Computed values

- reaction [Co(C₂H₇NO)(H₂O)₄]²⁺ ⇌ [Co(C₂H₇NO)(OH)(H₂O)₃]⁺ + H⁺ in aqueous solution, ligand, in any protonation state: ethanolamine: PBE0-D3(BJ)/SMD//B3LYP-D4 with 12 explicit outer waters (remark: the same calculation in ωB97M-V/SMD missed its lab check; the method's mean absolute error on like measurements is 2.2 log units) −log₁₀ K_a (T = 25 °C) 6.0
- aqueous-phase conversion of [Co(NO₃)(H₂O)₅]⁺ to [Co(NO₃)(OH)(H₂O)₄] with release of H⁺, ligand, in any protonation state: nitrate: r2SCAN-D4/SMD//B3LYP-D4 with 12 explicit outer waters (remark: the same calculation in ωB97M-V/SMD missed its lab check; the method's mean absolute error on like measurements is 2.6 log units) −log₁₀ K_a (T = 25 °C) 4.9
- acid dissociation [HfF₃(OH)(H₂O)₂] ⇌ [HfF₃(OH)₂(H₂O)]⁻ + H⁺ in water: ωB97M-V/C-PCM//B3LYP-D4 with no outer waters and a literature proton hydration energy (remark: the same calculation in ωB97M-V/SMD missed its lab check) −log₁₀ K_a (T = 25 °C) 2.7
- aqueous-phase conversion of [Y(OH)₂(H₂O)₅]⁺ to [Y(OH)₃(H₂O)₄] with release of H⁺: DLPNO-CCSD(T)/CBS//B3LYP-D4 plus ωB97M-V/SMD solvation with no outer waters and a literature proton hydration energy (remark: the same calculation in ωB97M-V/SMD missed its lab check; the method's mean absolute error on like measurements is 4.4 log units) −log₁₀ K_a (T = 25 °C) 14.0
- the aqueous equilibrium [Ca(OH)(H2O)6]⁺ ⇌ [Ca(OH)2(H2O)5] + H⁺: r2SCAN-D4/SMD//B3LYP-D4 with 12 explicit outer waters (remark: the same calculation in ωB97M-V/SMD missed its lab check; the method's mean absolute error on like measurements is 2.6 log units) −log₁₀ K_a (T = 25 °C) 11.0
- the aqueous equilibrium [Ag(NH3)(H2O)3]⁺ ⇌ [Ag(NH3)(OH)] + 2 H2O + H⁺: r2SCAN-D4/SMD//B3LYP-D4 with no outer waters and a literature proton hydration energy (remark: the same calculation in ωB97M-V/SMD missed its lab check; the method's mean absolute error on like measurements is 4.0 log units) −log₁₀ K_a (T = 25 °C) 7.6
- the aqueous equilibrium [Ru(C5H7O2)(H2O)4]²⁺ ⇌ [Ru(C5H7O2)(OH)(H2O)3]⁺ + H⁺, ligand, in any protonation state: acetylacetonate: r2SCAN-D4/SMD//B3LYP-D4 with no outer waters and a literature proton hydration energy (remark: the same calculation in ωB97M-V/SMD missed its lab check; the method's mean absolute error on like measurements is 4.0 log units) −log₁₀ K_a (T = 25 °C) 1.0
- aqueous equilibrium [MoO2(C6H4O2)(OH)(H2O)]⁻ ⇌ [MoO3(C6H4O2)]²⁻ + H2O + H⁺, ligand, in any protonation state: catecholate: DLPNO-CCSD(T)/CBS//B3LYP-D4 plus ωB97M-V/SMD solvation with no outer waters and a literature proton hydration energy (remark: the same calculation in ωB97M-V/SMD missed its lab check; the method's mean absolute error on like measurements is 4.4 log units) −log₁₀ K_a (T = 25 °C) 7.9
- aqueous-phase conversion of [WF₆(OH)]⁻ to [WOF₆]²⁻ with release of H⁺: r2SCAN-D4/SMD//B3LYP-D4 with no outer waters and a literature proton hydration energy (remark: the same calculation in ωB97M-V/SMD missed its lab check; the method's mean absolute error on like measurements is 4.0 log units) −log₁₀ K_a (T = 25 °C) -4.3
- aqueous-phase conversion of [Ti(OH)₃(H₂O)₃]⁺ to [Ti(OH)₄(H₂O)₂] with release of H⁺: PBE0-D3(BJ)/SMD//B3LYP-D4 with 12 explicit outer waters (remark: the same calculation in ωB97M-V/SMD missed its lab check; the method's mean absolute error on like measurements is 2.2 log units) −log₁₀ K_a (T = 25 °C) 6.7
- reaction [Pt(H₂O)₄]²⁺ ⇌ [Pt(OH)(H₂O)₃]⁺ + H⁺ in aqueous solution: r2SCAN-D4/SMD//B3LYP-D4 with 12 explicit outer waters (remark: the same calculation in ωB97M-V/SMD missed its lab check; the method's mean absolute error on like measurements is 2.6 log units) −log₁₀ K_a (T = 25 °C) -0.7
- the aqueous equilibrium [Pb(C3H4N2)(H2O)4]²⁺ ⇌ [Pb(C3H4N2)(OH)(H2O)2]⁺ + H2O + H⁺, ligand, in any protonation state: pyrazole: ωB97M-V/SMD//B3LYP-D4 with no outer waters and a literature proton hydration energy (remark: this method missed its lab check; the method's mean absolute error on like measurements is 4.1 log units) −log₁₀ K_a (T = 25 °C) 3.1, standard Gibbs energy of reaction (Δ_rG°) at 25 °C 17.8 kJ mol⁻¹
- the aqueous equilibrium [Co(NH2OH)(H2O)5]²⁺ ⇌ [Co(NH2OH)(OH)(H2O)4]⁺ + H⁺, ligand, in any protonation state: hydroxylamine: r2SCAN-D4/SMD//B3LYP-D4 with 12 explicit outer waters (remark: the same calculation in ωB97M-V/SMD missed its lab check; the method's mean absolute error on like measurements is 2.6 log units) −log₁₀ K_a (T = 25 °C) 5.3
- aqueous speciation reaction [Ti(C₂H₃O₂)(OH)₃(H₂O)] + H₂O = [TiO(C₂H₃O₂)(OH)₂(H₂O)₂]^- + H^+, ligand, in any protonation state: acetate: ωB97M-V/C-PCM//B3LYP-D4 with no outer waters and a literature proton hydration energy (remark: the same calculation in ωB97M-V/SMD missed its lab check) −log₁₀ K_a (T = 25 °C) 10.1
- reaction [Co(H₂O)₆]²⁺ ⇌ [Co(OH)(H₂O)₅]⁺ + H⁺ in aqueous solution: r2SCAN-D4/SMD//B3LYP-D4 with 12 explicit outer waters (remark: the same calculation in ωB97M-V/SMD missed its lab check; the method's mean absolute error on like measurements is 2.6 log units) −log₁₀ K_a (T = 25 °C) 4.7
- reversible dissociation of H₂CO₃(aq) to HCO₃⁻(aq) and H⁺(aq), ligand, in any protonation state: carbonate: r2SCAN-D4/SMD//B3LYP-D4 with no outer waters and a literature proton hydration energy (remark: the same calculation in ωB97M-V/SMD missed its lab check; the method's mean absolute error on like measurements is 3.4 log units) −log₁₀ K_a (T = 25 °C) 3.5
- acid dissociation [SbCl₂(OH)(H₂O)] ⇌ [SbCl₂(OH)₂]⁻ + H⁺ in water: DLPNO-CCSD(T)/CBS//B3LYP-D4 plus ωB97M-V/SMD solvation with no outer waters and a literature proton hydration energy (remark: the same calculation in ωB97M-V/SMD missed its lab check; the method's mean absolute error on like measurements is 4.4 log units) −log₁₀ K_a (T = 25 °C) 2.4
- aqueous equilibrium C6H20N4²⁺ ⇌ C6H19N4⁺ + H⁺, ligand, in any protonation state: triethylenetetramine: r2SCAN-D4/SMD//B3LYP-D4 with no outer waters and a literature proton hydration energy (remark: the same calculation in ωB97M-V/SMD missed its lab check; the method's mean absolute error on like measurements is 3.4 log units) −log₁₀ K_a (T = 25 °C) 8.2
- the aqueous equilibrium C2H8NO⁺ ⇌ C2H7NO + H⁺, ligand, in any protonation state: ethanolamine: ωB97M-V/SMD//B3LYP-D4 with 12 explicit outer waters (remark: the method's mean absolute error on like measurements is 1.1 log units) −log₁₀ K_a (T = 25 °C) 9.2, standard Gibbs energy of reaction (Δ_rG°) at 25 °C 52.5 kJ mol⁻¹
- aqueous equilibrium [Fe(C2H7NO)(H2O)5]³⁺ ⇌ [Fe(C2H6NO)(H2O)4]²⁺ + H2O + H⁺, ligand, in any protonation state: ethanolamine: r2SCAN-D4/SMD//B3LYP-D4 with 12 explicit outer waters (remark: the same calculation in ωB97M-V/SMD missed its lab check; the method's mean absolute error on like measurements is 2.6 log units) −log₁₀ K_a (T = 25 °C) 0.9
- ionization equilibrium [Cu(C₃H₄N₂)(H₂O)₂]⁺ ⇌ H⁺ + [Cu(C₃H₄N₂)(OH)] + H₂O in aqueous media, ligand, in any protonation state: imidazole: r2SCAN-D4/SMD//B3LYP-D4 with 12 explicit outer waters (remark: the same calculation in ωB97M-V/SMD missed its lab check; the method's mean absolute error on like measurements is 2.6 log units; a structure keeps a stray imaginary mode) −log₁₀ K_a (T = 25 °C) 6.3
- deprotonation of aqueous [Co(OH)₂(H₂O)₄] to give [Co(OH)₃(H₂O)]⁻, 2 H₂O and H⁺: PBE0-D3(BJ)/SMD//B3LYP-D4 with no outer waters and a literature proton hydration energy (remark: the same calculation in ωB97M-V/SMD missed its lab check; the method's mean absolute error on like measurements is 4.1 log units) −log₁₀ K_a (T = 25 °C) 8.6
- reaction [Mn(NH₃)₂(H₂O)₄]²⁺ ⇌ [Mn(NH₃)₂(OH)(H₂O)₃]⁺ + H⁺ in aqueous solution: ωB97M-V/SMD//B3LYP-D4 with 12 explicit outer waters (remark: this method missed its lab check; the method's mean absolute error on like measurements is 1.6 log units) −log₁₀ K_a (T = 25 °C) 8.0, standard Gibbs energy of reaction (Δ_rG°) at 25 °C 45.7 kJ mol⁻¹
- reversible dissociation of H₄P₂O₇(aq) to H₃P₂O₇⁻(aq) and H⁺(aq), ligand, in any protonation state: pyrophosphate: r2SCAN-D4/SMD//B3LYP-D4 with 12 explicit outer waters (remark: the method's mean absolute error on like measurements is 2.0 log units; a species often fell apart among outer waters) −log₁₀ K_a (T = 25 °C) -3.2